Simulation summary

yttrium scandium nitride (YSc₂N₃) (Immm, No. 71), at 8 GPa / DFT (r2SCAN) / lowest Γ-point phonon frequency excluding acoustic modes (imaginary reported as negative): 197.8 cm-1
hafnium niobium silicide (HfNb₂Si₆) (C222, No. 21) / PET-OMAD-S (machine-learned potential) / lowest Γ-point phonon frequency excluding acoustic modes (imaginary reported as negative): 114.3 cm-1
rock-salt ZrN, +1.5% biaxial strain in the (001) plane / DFT (r2SCAN) / lowest Γ-point phonon frequency excluding acoustic modes (imaginary reported as negative): 446.5 cm-1
half-Heusler MgCuSb (F-43m), +0.75% biaxial strain in the (001) plane / AM05 / lowest Γ-point phonon frequency excluding acoustic modes (imaginary reported as negative): 165.9 cm-1
InGaPAs (R3m, No. 160) / DFT (PBEsol) / lowest Γ-point phonon frequency excluding acoustic modes (imaginary reported as negative): 53.75 cm-1
mercury cadmium selenide (HgCdSe₂) (P3m1, No. 156), at 3 GPa / Stillinger-Weber (force field) / lowest Γ-point phonon frequency excluding acoustic modes (imaginary reported as negative): 59.56 cm-1
SrAgOF (P4/nmm), at 4 GPa / DFT (PBE) / lowest Γ-point phonon frequency excluding acoustic modes (imaginary reported as negative): -151.4 cm-1
Al4AsSb3 (Amm2) / PET-OMAD-S (machine-learned potential) / lowest Γ-point phonon frequency excluding acoustic modes (imaginary reported as negative): 50.57 cm-1
yttrium indium gallium nitride (YInGaN₃) (C2/m, No. 12) / MACE-MPA-0 (machine-learned potential) / lowest Γ-point phonon frequency excluding acoustic modes (imaginary reported as negative): -229.9 cm-1
ZrGe₃O₈ (P2/m, No. 10) / MACE-MPA-0 (machine-learned potential) / lowest Γ-point phonon frequency excluding acoustic modes (imaginary reported as negative): 124.6 cm-1
copper indium gallium oxide (Cu₂InGaO₄) (P6̄m2, No. 187), -0.75% uniaxial strain along [0001] / SevenNet-l3i5+D3(BJ) (machine-learned potential) / lowest Γ-point phonon frequency excluding acoustic modes (imaginary reported as negative): 25.76 cm-1
lead cadmium iodide (Pb₂CdI₆) (P3m1, No. 156) / rev-vdW-DF2 / lowest Γ-point phonon frequency excluding acoustic modes (imaginary reported as negative): 14.96 cm-1
Mo₂SSe₃, freestanding sheet, +4% uniaxial strain along a shortest lattice vector, other dimensions held / GFN1-xTB (tight binding) / lowest Γ-point phonon frequency excluding acoustic modes (imaginary reported as negative): 85.90 cm-1
CaF2-type CoSi₂, -1.5% biaxial strain in the (111) plane / DFT (PBEsol) / lowest Γ-point phonon frequency excluding acoustic modes (imaginary reported as negative): 345.3 cm-1
magnesium hafnium niobium oxide (Mg₂HfNbO₆) (P4/mmm, No. 123) / DFT (PBEsol) / lowest Γ-point phonon frequency excluding acoustic modes (imaginary reported as negative): -239.6 cm-1
zinc zirconium titanium oxide (Zn₂ZrTiO₆) (R3, No. 146) / rigid-ion Morse (force field) / lowest Γ-point phonon frequency excluding acoustic modes (imaginary reported as negative): 136.0 cm-1
hexagonal-diamond Ge (P63/mmc), +2.4% biaxial strain in the (0001) plane / PET-MAD-S 1.6 (machine-learned potential) / lowest Γ-point phonon frequency excluding acoustic modes (imaginary reported as negative): 61.42 cm-1
gallium phosphide (GaP) (P6₃mc, No. 186), on the lattice of GaAs / DFT (PBEsol) / lowest Γ-point phonon frequency excluding acoustic modes (imaginary reported as negative): 82.33 cm-1
Ti₂Ag intermetallic (I4/mmm, No. 139), -1.5% uniaxial strain along [110] / DFT (LDA) / lowest Γ-point phonon frequency excluding acoustic modes (imaginary reported as negative): 129.1 cm-1
calcium cadmium iodide (CaCdI₄) (C2/m, No. 12) / PBEsol+D3 / lowest Γ-point phonon frequency excluding acoustic modes (imaginary reported as negative): 38.47 cm-1
barium titanium lead oxide (Ba₂TiPbO₆) (P4mm, No. 99) / DFT (PBEsol) / lowest Γ-point phonon frequency excluding acoustic modes (imaginary reported as negative): 78.79 cm-1 / orientationally averaged electronic relative permittivity ε_r,∞: 5.811 / isotropically averaged refractive index n(λ → ∞): 2.411
KLaNBr (R3m, No. 160) / DFT (PBEsol) / lowest Γ-point phonon frequency excluding acoustic modes (imaginary reported as negative): 71.14 cm-1 / orientationally averaged electronic relative permittivity ε_r,∞: 4.919 / isotropically averaged refractive index n(λ → ∞): 2.218 / optical birefringence (extraordinary minus ordinary): -0.320
PbMgSSe (P3m1, No. 156) / PET-OMat-S (machine-learned potential) / lowest Γ-point phonon frequency excluding acoustic modes (imaginary reported as negative): 35.60 cm-1
RuAu4 (R-3m) / SevenNet-0 (machine-learned potential) / lowest Γ-point phonon frequency excluding acoustic modes (imaginary reported as negative): 20.00 cm-1